| formula | symmetry | system | functional | remark | result |
|---|---|---|---|---|---|
| amorphous oxide with a metal composition of In:Ga:Zn = 2:1:2 | - | Ga atom (bonded to 4 O at 1.83 to 1.90 Å), defect-free, quenched sample 6 | LAK on r²SCAN geometries | such values missed their lab check; a learned potential made the glass | NQCC C_Q for Ga-71 17.9 MHz |
| GaP | F-43m | interstitial Ni at the Ga core of the 90° Shockley partial, Burgers vector 1/6⟨112⟩, line along ⟨110⟩, glide plane (111), core structure: glide set, with the double-period reconstruction, one defect per 15.4 Å of line | dielectric-dependent r²SCAN hybrid on r²SCAN geometries | the same calculation in r2SCAN missed its lab check in Si; includes the potential of a charged line, which depends on the cell | binding energy to the dislocation (positive = attractive) for a mid-gap Fermi level, charge state +1 at the core and 0 in the bulk 0.80 eV |
| amorphous In-Zn oxide (In:Zn = 1:5) | - | Zn atom (bonded to 4 O; 3.59 Å from the defect) (the lower in coupling of 2 such) at an O vacancy holding one H (charge +1; as H on metal; the missing O was bonded to 2 In and 2 Zn; nearest metals Zn at 2.0 Å, Zn at 2.0 Å, In at 2.2 Å, In at 2.9 Å and Zn at 3.2 Å) | LAK on r²SCAN geometries | such values missed their lab check; a learned potential made the glass | ⁶⁷Zn quadrupolar coupling constant C_Q -19.3 MHz |
| bare GaAs(110) | - | reaction ZnEt2 → ZnEt* + Et* (dissociative adsorption), 1.35 nm² cell | ωB97M-V//r²SCAN+rVV10 | not checked against measurements | binding energy before reaction (negative if bound) -0.97 eV; reaction energy from separated reactants to product -1.63 eV |
| zinc-blende GaSb | F-43m | interstitial Fe, with the pure elements as reservoirs | r²SCAN+rVV10 with HSE06 band edges | an unsure finite-size correction; a lower state may be missing; not checked against measurements | formation energy with the Fermi level at midgap 2.22 eV; equilibrium charge state for a mid-gap Fermi level 1 e |
| amorphous In-Ga-Zn oxide (In:Ga:Zn = 1:3:6) | - | O atom (bonded to 2 In and 2 Zn; 3.47 Å from the defect) at interstitial H (charge -1; as a hydroxyl; nearest metals Zn at 2.5 Å, Ga at 2.5 Å, Zn at 2.5 Å, Ga at 2.7 Å and Zn at 3.0 Å) | LAK on r²SCAN geometries | such values missed their lab check; a learned potential made the glass; metals trap two of the electrons, and in HSE06 such forms are almost never as stable as charge +1; includes a lasting rearrangement of the glass | ¹⁷O C_Q -2.77 MHz |
| ordered Ga$_{0.875}$Al$_{0.125}$As | F$\bar{4}$3m | Rh$_{Al}$, an ordered alloy | r2SCAN | the spin is unsure; a lower state may be missing | unpaired electron count at charge +1 1; on-site magnetic moment of Rh in the +1 charge state, integrated over the PAW sphere 0.45 μ_B |
| InP | F-43m | ordered alloy with As on 1 of 8 P sites, neutral In8P7As cell of symmetry F-43m, in shear on (111) along [11-2], other stresses relaxed | PBEsol | not checked against measurements; earlier instabilities weren't tested | ideal shear strength (ISS) taken as the first peak in true stress 3.83 GPa; critical engineering shear strain at the stress peak 31.5 %; change in ideal shear strength relative to the pure host -3.8 % |
| free-standing (001) slab of monoclinic (P21/c) Hf$_{0.5}$Zr$_{0.5}$O$_{2}$ with 6 cation layers | - | Hf and Zr in alternate planes, 2×1 cell, bare, doped with 1 N for O and 1 F for O per 53 Å² cell, dopants in the second cation layer at the face with the lower vacuum level before doping | r²SCAN+rVV10 | not checked against measurements | mean cation coordination number of N 4; average length of the bonds formed by nitrogen 2.130 Å; average net Bader charge per N atom -1.68 e; mean cation coordination number of F 3; average length of the bonds formed by fluorine 2.240 Å; average net Bader charge per F atom -0.81 e |
| monoclinic ZrO$_{2}$($\bar{1}$11) hydroxylated to 4.5 bridged OH groups/nm² | - | N atom (in C10H31N5Ta; bonded to H, 2 C and Ta; donating an H bond to O) of reacted Ta(NMe2)5 (turned into C10H31N5Ta (with H from the slab, on O)), coverage 0.75 per nm² | r²SCAN on r²SCAN+rVV10 geometries | other products may be lower | N Bader charge (ground state) -1.23 e; Bader charge on N in the core-hole state, including the charge of the hole -1.23 e; gain in QTAIM electron population of the adsorbate due to the core hole (exaggerates the charge transfer) 0.10 |
| the reaction Si2Cl6* → SiCl2SiCl3* + Cl* on Si-terminated PtSi(011) (axes b < a < c) precovered with 17.7 Pt per nm² | - | 1.58 nm² cell | harmonic transition-state theory on optB88-vdW//rev-vdW-DF2 | the same calculation in rev-vdW-DF2 missed its lab check on clean surfaces' barriers; may be too fast, as any rise to the separated fragments isn't counted | base-10 logarithm of the forward reaction rate constant in s⁻¹ at 200 °C 10.4; base-10 logarithm of the forward reaction rate constant in s⁻¹ at 300 °C 10.7; base-10 logarithm of the forward reaction rate constant in s⁻¹ at 400 °C 10.9; base-10 logarithm of the reactive sticking coefficient at 300 °C 0.0 |
| H-terminated Si(100)-(2×1) (one H per dimer atom) | - | O atom (in C6H14O3V; bonded to C and V; one of 2 alike) of the adsorbed product of the step Si-H* + VO(OiPr)3 → Si-VO(OiPr)2* + iPrOH, coverage 0.85 per nm² | r²SCAN ΔSCF on r²SCAN+rVV10 geometries | its lab check passed, but had no case like this; the product may have lower forms; less sure, as electrons probably drifted into a level that the hole pulls down | E$_{B}$(O 1s) (adsorbate-free surface E$_{vac}$ = 0, calibrated to one experimental line) 536.18 eV |